Relaxed structures from a DFT study of SiH(CH3)3 adsorbed on Mo(110) precovered with 10.7 F per nm²

They can include metastable forms and reference structures, such as a clean host or a free molecule. Learned potentials proposed many of the starting structures, and made any amorphous part.

A slab (C3F12H10Mo64Si), relaxed in rev-vdW-DF2 with the first 32 atoms held:
90
Lattice="10.9074 0 0 -3.6358 10.2836 0 0 0 25" pbc="T T F"
Mo 0 0 6
Mo 2.727 0 6
Mo 5.454 0 6
Mo 8.181 0 6
Mo -0.909 2.571 6
Mo 1.818 2.571 6
Mo 4.545 2.571 6
Mo 7.272 2.571 6
Mo -1.818 5.142 6
Mo 0.909 5.142 6
Mo 3.636 5.142 6
Mo 6.363 5.142 6
Mo -2.727 7.713 6
Mo 0 7.713 6
Mo 2.727 7.713 6
Mo 5.454 7.713 6
Mo 0.909 1.285 8.226
Mo 3.636 1.285 8.226
Mo 6.363 1.285 8.226
Mo 9.089 1.285 8.226
Mo 0 3.856 8.226
Mo 2.727 3.856 8.226
Mo 5.454 3.856 8.226
Mo 8.181 3.856 8.226
Mo -0.909 6.427 8.226
Mo 1.818 6.427 8.226
Mo 4.545 6.427 8.226
Mo 7.272 6.427 8.226
Mo -1.818 8.998 8.226
Mo 0.909 8.998 8.226
Mo 3.636 8.998 8.226
Mo 6.363 8.998 8.226
Mo 2.716 -0.001 10.424
Mo 8.182 0.004 10.408
Mo 0.916 5.123 10.418
Mo 6.377 5.118 10.431
Mo -0.015 7.706 10.448
Mo 0.019 -0.001 10.515
Mo 7.299 2.547 10.513
Mo -0.89 2.571 10.503
Mo 1.83 2.575 10.45
Mo 4.551 2.559 10.478
Mo 3.638 5.144 10.463
Mo 9.076 5.146 10.472
Mo -2.715 7.708 10.497
Mo 2.74 7.701 10.492
Mo 5.459 7.696 10.466
Mo 1.836 10.267 10.482
Mo 6.302 9.024 12.505
Mo 1.067 1.222 12.64
Mo 3.694 1.298 12.594
Mo 2.738 3.842 12.645
Mo 5.418 3.847 12.613
Mo -0.047 3.885 12.627
Mo -0.73 6.392 12.617
Mo 1.771 6.396 12.612
Mo 0.841 9.086 12.572
Mo 6.599 1.101 12.685
Mo 8.253 3.953 12.7
Mo 4.736 6.308 12.676
Mo 7.206 6.349 12.683
Mo 3.725 8.954 12.672
Mo 9.08 1.186 12.785
Mo -1.677 9.025 12.787
F 7.395 8.041 14.011
F 2.019 8.101 14.018
F 4.96 0.478 14.107
F 3.961 2.941 14.108
F 6.654 2.909 14.052
F 9.433 2.934 14.132
F 1.202 3.049 14.113
F 2.922 5.495 14.112
F 7.91 5.293 14.334
F -1.047 7.582 14.299
F 4.522 7.737 14.253
F 1.453 0.05 14.385
H 9.643 0.357 14.477
H 7.007 0.032 16.003
Si 9.469 0.444 16.076
H 7.354 1.784 16.071
H 0.74 1.611 16.349
H 5.727 8.239 16.252
C 7.671 0.797 16.433
H -0.607 2.782 16.424
H 7.402 8.829 16.433
C -0.287 1.77 16.704
C 6.351 9.039 16.671
H 7.53 0.779 17.528
H -0.279 1.704 17.805
H 6.234 9.028 17.768

A slab (C3F12H10Mo64Si), relaxed in rev-vdW-DF2 with the first 32 atoms held:
90
Lattice="10.9074 0 0 -3.6358 10.2836 0 0 0 25" pbc="T T F"
Mo 0 0 6
Mo 2.727 0 6
Mo 5.454 0 6
Mo 8.181 0 6
Mo -0.909 2.571 6
Mo 1.818 2.571 6
Mo 4.545 2.571 6
Mo 7.272 2.571 6
Mo -1.818 5.142 6
Mo 0.909 5.142 6
Mo 3.636 5.142 6
Mo 6.363 5.142 6
Mo -2.727 7.713 6
Mo 0 7.713 6
Mo 2.727 7.713 6
Mo 5.454 7.713 6
Mo 0.909 1.285 8.226
Mo 3.636 1.285 8.226
Mo 6.363 1.285 8.226
Mo 9.089 1.285 8.226
Mo 0 3.856 8.226
Mo 2.727 3.856 8.226
Mo 5.454 3.856 8.226
Mo 8.181 3.856 8.226
Mo -0.909 6.427 8.226
Mo 1.818 6.427 8.226
Mo 4.545 6.427 8.226
Mo 7.272 6.427 8.226
Mo -1.818 8.998 8.226
Mo 0.909 8.998 8.226
Mo 3.636 8.998 8.226
Mo 6.363 8.998 8.226
Mo 8.153 0 10.438
Mo 1.822 2.553 10.407
Mo 7.261 2.555 10.438
Mo 6.368 5.141 10.416
Mo -0.012 7.696 10.432
Mo -3.622 10.258 10.438
Mo -0.908 10.275 10.423
Mo 4.56 2.555 10.504
Mo 9.991 2.569 10.468
Mo -1.812 5.124 10.541
Mo 0.904 5.116 10.453
Mo 3.646 5.129 10.48
Mo -2.685 7.689 10.495
Mo 2.731 7.705 10.527
Mo 5.452 7.705 10.461
Mo 1.827 10.27 10.551
Mo 6.333 9.117 12.54
Mo 1.011 1.232 12.597
Mo 3.576 1.346 12.63
Mo 9.161 1.29 12.553
Mo 5.543 3.847 12.59
Mo 8.118 3.873 12.615
Mo 7.226 6.43 12.627
Mo 1.801 6.47 12.601
Mo 0.823 8.998 12.604
Mo 0.202 3.826 12.689
Mo 2.671 3.853 12.68
Mo 4.743 6.359 12.691
Mo -1.751 8.934 12.657
Mo 6.527 1.308 12.797
Mo -0.712 6.438 12.8
Mo 3.848 9.094 12.8
F 4.725 0.318 14.043
F 9.338 2.885 14.049
F 2.046 8.07 14.04
F 2.982 5.503 14.072
F 8.391 5.479 14.08
F 7.396 8.117 14.06
F 6.168 2.741 14.317
F 3.454 2.759 14.268
F -0.01 5.106 14.342
F 4.596 7.707 14.284
F 7.231 0.122 14.417
H 0.788 1.621 14.435
F -0.973 7.847 14.353
H 6.473 9.646 15.884
H 9.23 0.915 15.984
Si 0.798 1.282 15.977
H -1.322 9.573 15.962
H 3.24 0.812 16.101
C 10.118 0.367 16.331
C 2.319 0.295 16.403
H 1.736 3.548 16.377
H -0.047 3.589 16.402
C 0.835 3.003 16.696
H 10.024 0.243 17.423
H 2.345 0.176 17.5
H 0.853 2.932 17.796

A slab (C3F12H10Mo64Si), relaxed in rev-vdW-DF2 with the first 32 atoms held:
90
Lattice="10.9074 0 0 -3.6358 10.2836 0 0 0 25" pbc="T T F"
Mo 0 0 6
Mo 2.727 0 6
Mo 5.454 0 6
Mo 8.181 0 6
Mo -0.909 2.571 6
Mo 1.818 2.571 6
Mo 4.545 2.571 6
Mo 7.272 2.571 6
Mo -1.818 5.142 6
Mo 0.909 5.142 6
Mo 3.636 5.142 6
Mo 6.363 5.142 6
Mo -2.727 7.713 6
Mo 0 7.713 6
Mo 2.727 7.713 6
Mo 5.454 7.713 6
Mo 0.909 1.285 8.226
Mo 3.636 1.285 8.226
Mo 6.363 1.285 8.226
Mo 9.089 1.285 8.226
Mo 0 3.856 8.226
Mo 2.727 3.856 8.226
Mo 5.454 3.856 8.226
Mo 8.181 3.856 8.226
Mo -0.909 6.427 8.226
Mo 1.818 6.427 8.226
Mo 4.545 6.427 8.226
Mo 7.272 6.427 8.226
Mo -1.818 8.998 8.226
Mo 0.909 8.998 8.226
Mo 3.636 8.998 8.226
Mo 6.363 8.998 8.226
Mo -1.821 5.147 10.406
Mo 0.917 5.149 10.443
Mo 3.656 5.132 10.416
Mo -3.621 10.271 10.42
Mo 1.841 10.268 10.427
Mo -0.898 2.57 10.477
Mo 1.833 2.555 10.482
Mo 4.551 2.56 10.468
Mo 7.273 2.576 10.494
Mo 6.356 5.136 10.471
Mo -2.72 7.72 10.494
Mo -0.007 7.708 10.504
Mo 2.74 7.712 10.486
Mo 5.453 7.71 10.497
Mo -0.884 10.272 10.476
Mo 4.569 10.273 10.491
Mo 0.95 1.238 12.612
Mo 6.372 1.268 12.615
Mo 2.722 3.844 12.597
Mo -0.106 3.881 12.56
Mo 8.177 3.871 12.647
Mo 1.955 6.242 12.612
Mo 7.436 6.302 12.579
Mo 3.853 1.133 12.663
Mo 9.312 1.14 12.654
Mo 5.457 3.927 12.688
Mo -0.83 6.374 12.686
Mo 4.482 6.384 12.706
Mo 3.587 8.914 12.699
Mo -1.901 8.966 12.662
Mo 0.96 9.055 12.697
Mo 6.409 9.058 12.724
F 1.204 3.029 14.005
F 7.676 0.474 14.086
F 2.287 0.601 14.129
F 3.894 2.871 14.069
F 6.705 2.935 14.08
F 9.375 2.913 14.117
F 4.967 8.08 14.099
F -0.515 8.213 14.062
F 0.619 5.995 14.249
F 5.074 5.234 14.345
F 2.212 8.725 14.328
F 7.685 8.874 14.36
H 7.459 6.3 14.571
Si 7.526 6.265 16.143
H 8.215 3.858 16.206
H -0.883 6.452 16.197
H 6.446 4.025 16.371
H -1.653 8.052 16.361
H 5.126 6.851 16.486
H 6.15 8.315 16.494
C 7.412 4.47 16.643
C -1.735 6.992 16.635
C 6.093 7.263 16.804
H 7.515 4.42 17.74
H -1.649 6.914 17.732
H 6.136 7.226 17.905

A slab (C3F12H10Mo64Si), relaxed in rev-vdW-DF2 with the first 32 atoms held:
90
Lattice="10.9074 0 0 -3.6358 10.2836 0 0 0 25" pbc="T T F"
Mo 0 0 6
Mo 2.727 0 6
Mo 5.454 0 6
Mo 8.181 0 6
Mo -0.909 2.571 6
Mo 1.818 2.571 6
Mo 4.545 2.571 6
Mo 7.272 2.571 6
Mo -1.818 5.142 6
Mo 0.909 5.142 6
Mo 3.636 5.142 6
Mo 6.363 5.142 6
Mo -2.727 7.713 6
Mo 0 7.713 6
Mo 2.727 7.713 6
Mo 5.454 7.713 6
Mo 0.909 1.285 8.226
Mo 3.636 1.285 8.226
Mo 6.363 1.285 8.226
Mo 9.089 1.285 8.226
Mo 0 3.856 8.226
Mo 2.727 3.856 8.226
Mo 5.454 3.856 8.226
Mo 8.181 3.856 8.226
Mo -0.909 6.427 8.226
Mo 1.818 6.427 8.226
Mo 4.545 6.427 8.226
Mo 7.272 6.427 8.226
Mo -1.818 8.998 8.226
Mo 0.909 8.998 8.226
Mo 3.636 8.998 8.226
Mo 6.363 8.998 8.226
Mo 2.741 0 10.447
Mo 8.205 0.009 10.448
Mo 1.832 2.568 10.426
Mo 0.916 5.137 10.412
Mo 6.356 5.156 10.436
Mo -3.62 10.277 10.416
Mo 4.569 2.55 10.497
Mo -0.893 2.567 10.453
Mo 7.3 2.556 10.505
Mo 3.623 5.122 10.464
Mo -1.809 5.165 10.452
Mo -2.727 7.713 10.522
Mo 0.002 7.724 10.472
Mo 2.74 7.697 10.497
Mo 5.477 7.684 10.531
Mo 1.819 10.276 10.46
Mo 0.98 1.259 12.622
Mo 3.703 1.301 12.599
Mo 0.07 3.761 12.594
Mo 2.601 3.879 12.621
Mo 5.457 3.862 12.57
Mo 8.084 3.905 12.609
Mo -0.813 6.292 12.59
Mo 1.779 6.421 12.645
Mo 3.572 8.996 12.588
Mo 6.358 9.083 12.643
Mo 6.53 1.15 12.718
Mo 9.265 1.176 12.686
Mo 4.708 6.246 12.743
Mo 0.837 8.934 12.672
Mo -1.814 9.067 12.667
Mo 7.364 6.269 12.819
F 4.963 0.59 14.149
F 3.865 3.007 14.072
F 6.651 3.047 14.092
F 9.447 3.259 14.086
F 3.056 5.604 14.139
F 2.162 8.12 14.111
F 4.9 8.4 14.084
F 7.646 8.367 14.12
F 7.972 0.87 14.309
F -1.954 6.186 14.319
F -0.536 8.892 14.306
H 1.542 1.078 14.425
F 6.023 6.104 14.418
H 0.177 3.667 15.787
H 1.965 3.784 15.863
H 9.697 0.868 16.011
Si 1.234 1.395 15.957
C 1.085 3.237 16.231
H 7.049 9.671 16.168
C 10.614 0.448 16.448
H 3.687 1.234 16.351
H -0.73 9.929 16.543
C 2.792 0.721 16.731
H 1.028 3.402 17.321
H 10.516 0.501 17.546
H 2.74 0.884 17.82

A slab (C3F12H10Mo64Si), relaxed in rev-vdW-DF2 with the first 32 atoms held:
90
Lattice="10.9074 0 0 -3.6358 10.2836 0 0 0 25" pbc="T T F"
Mo 0 0 6
Mo 2.727 0 6
Mo 5.454 0 6
Mo 8.181 0 6
Mo -0.909 2.571 6
Mo 1.818 2.571 6
Mo 4.545 2.571 6
Mo 7.272 2.571 6
Mo -1.818 5.142 6
Mo 0.909 5.142 6
Mo 3.636 5.142 6
Mo 6.363 5.142 6
Mo -2.727 7.713 6
Mo 0 7.713 6
Mo 2.727 7.713 6
Mo 5.454 7.713 6
Mo 0.909 1.285 8.226
Mo 3.636 1.285 8.226
Mo 6.363 1.285 8.226
Mo 9.089 1.285 8.226
Mo 0 3.856 8.226
Mo 2.727 3.856 8.226
Mo 5.454 3.856 8.226
Mo 8.181 3.856 8.226
Mo -0.909 6.427 8.226
Mo 1.818 6.427 8.226
Mo 4.545 6.427 8.226
Mo 7.272 6.427 8.226
Mo -1.818 8.998 8.226
Mo 0.909 8.998 8.226
Mo 3.636 8.998 8.226
Mo 6.363 8.998 8.226
Mo 9.999 2.56 10.423
Mo 3.648 5.131 10.42
Mo 9.082 5.125 10.43
Mo 8.181 7.707 10.436
Mo 1.833 10.267 10.423
Mo 7.261 10.282 10.418
Mo 4.548 2.539 10.46
Mo 1.828 2.562 10.494
Mo 7.27 2.578 10.492
Mo 0.93 5.121 10.472
Mo 6.367 5.133 10.55
Mo 0.012 7.704 10.485
Mo 2.745 7.697 10.485
Mo 5.477 7.709 10.515
Mo -0.907 10.273 10.48
Mo 4.542 10.276 10.487
Mo 0.866 1.284 12.623
Mo 9.246 1.269 12.598
Mo 2.803 3.799 12.637
Mo -0.085 3.93 12.62
Mo 5.421 3.89 12.626
Mo -0.9 6.476 12.596
Mo 0.964 8.986 12.611
Mo -1.854 9.079 12.577
Mo 3.849 1.172 12.679
Mo 6.321 1.239 12.69
Mo 8.36 3.869 12.708
Mo 2.034 6.249 12.671
Mo 4.485 6.374 12.697
Mo 7.517 6.462 12.739
Mo 6.419 8.953 12.672
Mo 3.686 9.114 12.672
F 6.654 2.882 14.048
F 1.151 2.976 14.043
F -0.602 8.148 14.025
F 2.112 0.406 14.092
F 0.337 5.596 14.088
F 2.031 7.913 14.099
F 4.783 8.023 14.104
F 3.7 2.679 14.229
F 5.308 5.28 14.248
F 6.905 0.079 14.334
F 7.989 5.125 14.349
F 7.293 7.874 14.307
H 9.015 1.626 14.515
H 0.52 0.35 15.965
Si 9.266 1.602 16.077
H 0.062 3.443 16.072
H 9.306 4.095 16.149
H 6.409 9.515 16.114
C 10.446 0.203 16.437
H 6.868 2.101 16.521
C -0.941 3.283 16.489
H 7.199 0.361 16.727
C 7.601 1.369 16.887
H 10.603 0.153 17.528
H -0.864 3.356 17.587
H 7.731 1.529 17.971

A slab (C3F12H10Mo64Si), relaxed in rev-vdW-DF2 with the first 32 atoms held:
90
Lattice="10.9074 0 0 -3.6358 10.2836 0 0 0 25" pbc="T T F"
Mo 0 0 6
Mo 2.727 0 6
Mo 5.454 0 6
Mo 8.181 0 6
Mo -0.909 2.571 6
Mo 1.818 2.571 6
Mo 4.545 2.571 6
Mo 7.272 2.571 6
Mo -1.818 5.142 6
Mo 0.909 5.142 6
Mo 3.636 5.142 6
Mo 6.363 5.142 6
Mo -2.727 7.713 6
Mo 0 7.713 6
Mo 2.727 7.713 6
Mo 5.454 7.713 6
Mo 0.909 1.285 8.226
Mo 3.636 1.285 8.226
Mo 6.363 1.285 8.226
Mo 9.089 1.285 8.226
Mo 0 3.856 8.226
Mo 2.727 3.856 8.226
Mo 5.454 3.856 8.226
Mo 8.181 3.856 8.226
Mo -0.909 6.427 8.226
Mo 1.818 6.427 8.226
Mo 4.545 6.427 8.226
Mo 7.272 6.427 8.226
Mo -1.818 8.998 8.226
Mo 0.909 8.998 8.226
Mo 3.636 8.998 8.226
Mo 6.363 8.998 8.226
Mo -1.8 5.129 10.418
Mo 3.653 5.13 10.419
Mo -3.621 10.273 10.415
Mo 1.835 10.271 10.418
Mo 8.195 0 10.484
Mo -0.904 2.557 10.483
Mo 1.828 2.563 10.487
Mo 4.551 2.558 10.479
Mo 7.283 2.563 10.485
Mo 0.924 5.141 10.477
Mo 6.377 5.141 10.477
Mo -2.72 7.699 10.477
Mo 0.013 7.703 10.484
Mo 2.732 7.699 10.476
Mo 5.465 7.705 10.485
Mo -0.894 10.282 10.48
Mo 0.924 1.241 12.638
Mo 6.367 1.243 12.645
Mo 0.017 3.844 12.642
Mo 5.477 3.843 12.641
Mo 2.769 3.866 12.642
Mo 8.22 3.867 12.642
Mo -0.896 6.379 12.637
Mo 4.552 6.384 12.641
Mo -1.809 8.996 12.622
Mo 0.962 9 12.638
Mo 3.652 8.992 12.638
Mo 6.414 8.997 12.632
Mo 3.86 1.128 12.671
Mo 9.315 1.128 12.671
Mo 2.041 6.272 12.672
Mo 7.494 6.268 12.669
F -0.536 8.09 14.047
F 2.185 0.441 14.134
F 7.577 0.396 14.143
F 1.294 2.946 14.064
F 6.75 2.938 14.066
F 3.965 2.982 14.136
F 9.422 3.01 14.138
F 0.344 5.569 14.138
F 5.784 5.558 14.14
F 2.131 8.088 14.139
F 4.923 8.086 14.058
F 7.58 8.068 14.136
H 10.362 0.173 15.217
C 10.268 0.599 16.236
H -0.002 1.495 16.283
H -1.801 8.624 16.299
H 9.222 0.913 16.372
H 6.202 7.565 16.4
C -1.952 9.129 17.265
H -1.306 10.02 17.283
C 6.054 8.068 17.368
H 4.989 8.331 17.451
Si 7.15 9.587 17.506
H -1.608 8.447 18.057
H 6.284 7.342 18.163
H 6.977 10.195 18.866

A slab (C3F12H10Mo64Si), relaxed in rev-vdW-DF2 with the first 32 atoms held:
90
Lattice="10.9074 0 0 -3.6358 10.2836 0 0 0 25" pbc="T T F"
Mo 0 0 6
Mo 2.727 0 6
Mo 5.454 0 6
Mo 8.181 0 6
Mo -0.909 2.571 6
Mo 1.818 2.571 6
Mo 4.545 2.571 6
Mo 7.272 2.571 6
Mo -1.818 5.142 6
Mo 0.909 5.142 6
Mo 3.636 5.142 6
Mo 6.363 5.142 6
Mo -2.727 7.713 6
Mo 0 7.713 6
Mo 2.727 7.713 6
Mo 5.454 7.713 6
Mo 0.909 1.285 8.226
Mo 3.636 1.285 8.226
Mo 6.363 1.285 8.226
Mo 9.089 1.285 8.226
Mo 0 3.856 8.226
Mo 2.727 3.856 8.226
Mo 5.454 3.856 8.226
Mo 8.181 3.856 8.226
Mo -0.909 6.427 8.226
Mo 1.818 6.427 8.226
Mo 4.545 6.427 8.226
Mo 7.272 6.427 8.226
Mo -1.818 8.998 8.226
Mo 0.909 8.998 8.226
Mo 3.636 8.998 8.226
Mo 6.363 8.998 8.226
Mo 10.897 0.009 10.434
Mo 4.564 2.546 10.427
Mo 9.997 2.558 10.422
Mo 3.636 5.116 10.414
Mo 9.085 5.134 10.433
Mo -2.718 7.724 10.435
Mo 2.735 7.719 10.426
Mo -0.909 10.27 10.432
Mo 5.456 0.003 10.456
Mo 1.799 2.568 10.469
Mo 7.242 2.588 10.46
Mo 0.901 5.14 10.534
Mo 6.35 5.156 10.538
Mo 0.04 7.699 10.511
Mo 5.476 7.714 10.54
Mo 4.537 10.278 10.496
Mo -1.906 9.11 12.532
Mo 3.601 1.222 12.591
Mo 1.004 1.326 12.618
Mo 9.055 1.302 12.553
Mo 2.839 3.803 12.572
Mo 8.282 3.811 12.577
Mo 0.933 8.91 12.644
Mo 3.559 9.069 12.601
Mo 6.393 1.317 12.724
Mo 5.289 3.813 12.747
Mo 2.047 6.354 12.724
Mo 4.449 6.438 12.657
Mo -0.991 6.452 12.66
Mo -0.19 3.842 12.755
Mo 7.492 6.47 12.762
Mo 6.541 9.062 12.787
F 4.61 8.009 14.072
F -0.796 8.174 14.059
F 2.205 4.865 14.248
F 7.671 4.909 14.222
F 5.128 5.296 14.249
F 6.748 -0.001 14.298
F 9.583 0.172 14.263
F 0.475 2.53 14.273
F 5.96 2.632 14.328
F -0.325 5.325 14.273
F 1.659 7.708 14.277
H 3.874 0.78 14.426
F 7.112 7.707 14.379
H 0.978 0.621 15.756
H -1.816 9.335 15.94
Si 3.462 0.943 15.965
H 2.57 3.274 15.978
C 1.817 0.107 16.244
H 4.351 3.268 16.153
C 3.423 2.746 16.425
H 1.301 9.261 16.384
H 5.827 0.504 16.604
C 4.862 0.006 16.765
H 1.625 0.135 17.332
H 3.313 2.802 17.522
H 1.035 10.24 17.85

A slab (F12Mo64), relaxed in rev-vdW-DF2 with the first 32 atoms held:
76
Lattice="10.9074 0 0 -3.6358 10.2836 0 0 0 25" pbc="T T F"
Mo 0 0 6
Mo 2.727 0 6
Mo 5.454 0 6
Mo 8.181 0 6
Mo -0.909 2.571 6
Mo 1.818 2.571 6
Mo 4.545 2.571 6
Mo 7.272 2.571 6
Mo -1.818 5.142 6
Mo 0.909 5.142 6
Mo 3.636 5.142 6
Mo 6.363 5.142 6
Mo -2.727 7.713 6
Mo 0 7.713 6
Mo 2.727 7.713 6
Mo 5.454 7.713 6
Mo 0.909 1.285 8.226
Mo 3.636 1.285 8.226
Mo 6.363 1.285 8.226
Mo 9.089 1.285 8.226
Mo 0 3.856 8.226
Mo 2.727 3.856 8.226
Mo 5.454 3.856 8.226
Mo 8.181 3.856 8.226
Mo -0.909 6.427 8.226
Mo 1.818 6.427 8.226
Mo 4.545 6.427 8.226
Mo 7.272 6.427 8.226
Mo -1.818 8.998 8.226
Mo 0.909 8.998 8.226
Mo 3.636 8.998 8.226
Mo 6.363 8.998 8.226
Mo 10.9 0.015 10.442
Mo 4.557 2.544 10.42
Mo 9.997 2.555 10.425
Mo 3.634 5.118 10.413
Mo 9.082 5.132 10.431
Mo -2.715 7.727 10.434
Mo 2.735 7.714 10.426
Mo -0.898 10.275 10.44
Mo 1.839 10.274 10.44
Mo 1.785 2.575 10.464
Mo 7.236 2.583 10.467
Mo 0.896 5.141 10.538
Mo 6.346 5.156 10.538
Mo 0.041 7.699 10.513
Mo 5.473 7.717 10.543
Mo 4.539 10.278 10.505
Mo 3.645 1.235 12.501
Mo 1.026 1.336 12.631
Mo 9.046 1.31 12.554
Mo 2.827 3.81 12.572
Mo 8.277 3.806 12.576
Mo -1.895 9.123 12.553
Mo 3.545 9.076 12.63
Mo 6.365 1.295 12.748
Mo 2.05 6.361 12.727
Mo 4.445 6.441 12.661
Mo -1.006 6.459 12.671
Mo 0.931 8.941 12.655
Mo -0.195 3.84 12.754
Mo 5.269 3.812 12.751
Mo 7.491 6.472 12.758
Mo 6.561 9.06 12.78
F 4.575 7.991 14.086
F -0.789 8.169 14.058
F 9.588 0.162 14.239
F 2.207 4.862 14.244
F 7.646 4.892 14.207
F 5.125 5.293 14.239
F 6.824 0.025 14.321
F 0.469 2.531 14.262
F 5.838 2.582 14.328
F -0.326 5.324 14.263
F 1.667 7.719 14.263
F 7.08 7.69 14.369
